First-principles data

Ta2CSb2 (R-3m) by DFT (r2SCAN) => DOS within ~0.4 eV of EF 0.429 states/eV per atom
CaCuPtO4 (Imma), Ag substituting for Cu, 1 in 4 by PBEsol0 (remark: doubtful: the moment doesn't fit the electron count, so bands are partly filled on this k-mesh) => calculated maximum gap around the Fermi energy 1.766 eV, calculated E_LUMO − E_HOMO 0.000 eV, net spin magnetic moment per cell 3 μB, largest atomic spin magnetic moment 0.711 μB
(001) Pt4Sn surface (Imma, no. 74), film 14.7 angstroms in thickness by DFT-PBEsol => surface formation energy 1.84 J m-2
Br6PbRb4 (R-3c, no. 167), V_Rb⁰ (6-fold site), 44 atoms per supercell, pure elements as reference by hybrid DFT (HSE06) (remark: doubtful: it includes the strain energy of another functional's geometry) => formation energy 4.37 eV
BaTa4O6 (P4/mmm) by DFT (r2SCAN) => unit cell dimension a 4.183 Å, c 8.180 Å
IrScTi (P31m, no. 157) by PBEsol+DMFT => maximum PM-phase persistent d-shell moment 0.205 μB, largest instantaneous d-shell magnetic moment 1.621 μB
ordered Ga0.6Al0.4As0.5P0.3Sb0.2 (C2, no. 5) by MACE-MPA-0+D3(BJ) (machine-learned potential) => V/N 23.0 Å^3/atom
AlTi5Zn4 (P4/mmm, no. 123) by DFT-PBEsol => V/N 15.0 Å^3/atom